Simulation summary

compound  system  method  remark  result
amorphous In-Ga-Zn-O (In:Ga:Zn = 1:3:6)  Zn atom (neighbours O at 1.90, 1.98, 2.03 and 2.04 Å; nearest metal Zn at 2.69 Å), pristine, quenched model 7  r2SCAN  not checked against measurements; a learned potential made the glass  initial-state Zn 1s binding-energy shift (relative to its element's mean in the defect-free film) 0.45 eV
a-Ga-Zn-O (cation ratio Ga:Zn = 1:2)  Zn atom (bonded to 4 O; 3.20 Å from the defect) at an O vacancy holding one H (charge +1; as H on metal; the missing O was bonded to 2 Ga and 1 Zn; nearest metals Ga at 2.1 Å, Zn at 2.3 Å, Ga at 2.4 Å, Ga at 3.0 Å and Zn at 3.2 Å)  r2SCAN  not checked against measurements; a learned potential made the glass; includes a lasting rearrangement of the glass; without the cell's charged background, about 0.2 eV higher per unit of positive charge; with the core hole its sign may differ  initial-state Zn 1s binding-energy shift (relative to its element's mean in the defect-free film) -0.49 eV; initial-state Zn 1s binding-energy shift (relative to the same atom without the defect) -0.43 eV
a-In-Zn-O (cation ratio In:Zn = 1:3)  Zn atom (bonded to 5 O; 3.67 Å from the defect) at interstitial H (charge -1; as H on metal; nearest metals Zn at 1.6 Å, Zn at 1.9 Å, In at 2.2 Å, Zn at 3.0 Å and Zn at 3.1 Å)  r2SCAN  not checked against measurements; a learned potential made the glass; usually not the lowest form at this charge; without the cell's charged background, about 0.2 eV higher per unit of positive charge; with the core hole its sign may differ  initial-state Zn 1s binding-energy shift (relative to its element's mean in the defect-free film) 0.01 eV; initial-state Zn 1s binding-energy shift (relative to the same atom without the defect) -0.07 eV
a-Ga-Zn-O (cation ratio Ga:Zn = 1:5)  Zn atom (bonded to 4 O; 3.96 Å from the defect) at interstitial H (charge -1; as H on metal; nearest metals Zn at 1.6 Å, Zn at 1.7 Å, Zn at 2.5 Å, Zn at 3.0 Å and Ga at 3.0 Å)  r2SCAN  not checked against measurements; a learned potential made the glass; usually not the lowest form at this charge; includes a lasting rearrangement of the glass; without the cell's charged background, about 0.2 eV higher per unit of positive charge; with the core hole its sign may differ  initial-state Zn 1s binding-energy shift (relative to its element's mean in the defect-free film) 0.23 eV; initial-state Zn 1s binding-energy shift (relative to the same atom without the defect) -0.03 eV
a-In-Zn-O (cation ratio In:Zn = 1:2)  Zn atom (with a share of the trapped electrons; neighbours O at 1.98, 2.03 and 2.19 Å; nearest metal Zn at 2.60 Å; 1.46 Å from the defect) at an O vacancy with one H 2.9 Å away (charge -1; as H on metal; the missing O was bonded to 4 Zn; the metals nearest to the vacant site are Zn at 1.5 Å, Zn at 1.6 Å, Zn at 1.8 Å, Zn at 2.3 Å and Zn at 3.2 Å)  r2SCAN  not checked against measurements; a learned potential made the glass; it may ionize in a larger cell; metals trap two of the electrons, and in HSE06 such forms are almost never as stable as charge +1; without the cell's charged background, about 0.2 eV higher per unit of positive charge; with the core hole its sign may differ  initial-state Zn 1s binding-energy shift (relative to its element's mean in the defect-free film) 0.62 eV; initial-state Zn 1s binding-energy shift (relative to the same atom without the defect) 0.94 eV
amorphous Ga-Zn oxide (Ga:Zn = 1:1)  Zn atom (bonded to 4 O; 2.53 Å from the defect) (the lower in shift of 2 such) at an O vacancy holding two H (charge +2; as one H on metal and a hydroxyl; the missing O was bonded to 1 Ga and 2 Zn; nearest metals Ga at 1.7 Å, Zn at 2.1 Å, Zn at 2.1 Å, Zn at 2.9 Å and Zn at 3.8 Å)  r2SCAN  not checked against measurements; a learned potential made the glass; without the cell's charged background, about 0.2 eV higher per unit of positive charge; with the core hole its sign may differ  initial-state Zn 1s binding-energy shift (relative to its element's mean in the defect-free film) -0.05 eV; initial-state Zn 1s binding-energy shift (relative to the same atom without the defect) 0.52 eV
a-In-Zn-O (cation ratio In:Zn = 5:1)  Zn atom (neighbours O at 1.98, 1.98 and 2.05 Å; H at 1.63 Å; nearest metal In at 3.16 Å; 1.63 Å from the defect) at an O vacancy holding two H (charge +2; as one H on metal and a hydroxyl; the missing O was bonded to 2 In and 1 Zn; nearest metals Zn at 1.9 Å, In at 2.3 Å, In at 2.5 Å, Zn at 2.7 Å and In at 3.4 Å)  r2SCAN  not checked against measurements; a learned potential made the glass; without the cell's charged background, about 0.2 eV higher per unit of positive charge; with the core hole its sign may differ  initial-state Zn 1s binding-energy shift (relative to its element's mean in the defect-free film) 0.68 eV; initial-state Zn 1s binding-energy shift (relative to the same atom without the defect) 0.76 eV
a-In-Zn-O (cation ratio In:Zn = 1:5)  Zn atom (with a share of the trapped electrons; neighbours O at 1.96, 2.03 and 2.24 Å; nearest metal Zn at 2.52 Å; 1.94 Å from the defect) at an O vacancy holding one H (charge -1; as H on metal; the missing O was bonded to 1 In and 3 Zn; nearest metals Zn at 1.7 Å, Zn at 1.9 Å, In at 2.1 Å, Zn at 2.6 Å and Zn at 2.9 Å)  r2SCAN  not checked against measurements; a learned potential made the glass; it may ionize in a larger cell; metals trap two of the electrons, and in HSE06 such forms are almost never as stable as charge +1; without the cell's charged background, about 0.2 eV higher per unit of positive charge; with the core hole its sign may differ  initial-state Zn 1s binding-energy shift (relative to its element's mean in the defect-free film) 0.41 eV; initial-state Zn 1s binding-energy shift (relative to the same atom without the defect) 0.35 eV
amorphous In-Ga-Zn-O (In:Ga:Zn = 1:1:2)  Zn atom (bonded to 4 O; 2.86 Å from the defect) at an O vacancy holding one H (charge -1; as H on metal; the missing O was bonded to 1 In, 1 Ga and 2 Zn; nearest metals In at 1.6 Å, Ga at 1.6 Å, Zn at 2.5 Å, Ga at 2.9 Å and Zn at 2.9 Å)  r2SCAN  not checked against measurements; a learned potential made the glass; metals trap two of the electrons, and in HSE06 such forms are almost never as stable as charge +1; without the cell's charged background, about 0.2 eV higher per unit of positive charge; with the core hole its sign may differ  initial-state Zn 1s binding-energy shift (relative to its element's mean in the defect-free film) -0.43 eV; initial-state Zn 1s binding-energy shift (relative to the same atom without the defect) 0.00 eV
a-In-Zn-O (cation ratio In:Zn = 2:1)  Zn atom (bonded to 4 O; 3.10 Å from the defect) at two interstitial H from a split H2 (charge 0; as one H on metal and a hydroxyl; the metals nearest to either H are Zn at 1.6 Å, Zn at 1.7 Å, In at 2.6 Å, Zn at 2.6 Å and In at 2.6 Å)  r2SCAN  not checked against measurements; a learned potential made the glass; with the core hole its sign may differ  initial-state Zn 1s binding-energy shift (relative to its element's mean in the defect-free film) -0.46 eV; initial-state Zn 1s binding-energy shift (relative to the same atom without the defect) 0.01 eV
amorphous In-Ga-Zn-O (In:Ga:Zn = 2:1:2)  Zn atom (bonded to 4 O; 4.00 Å from the defect) at interstitial H (charge -1; as H on metal; nearest metals Zn at 1.6 Å, In at 1.9 Å, Ga at 3.4 Å, Zn at 3.5 Å and Zn at 3.5 Å)  r2SCAN  not checked against measurements; a learned potential made the glass; usually not the lowest form at this charge; without the cell's charged background, about 0.2 eV higher per unit of positive charge; with the core hole its sign may differ  initial-state Zn 1s binding-energy shift (relative to its element's mean in the defect-free film) 0.04 eV; initial-state Zn 1s binding-energy shift (relative to the same atom without the defect) 0.07 eV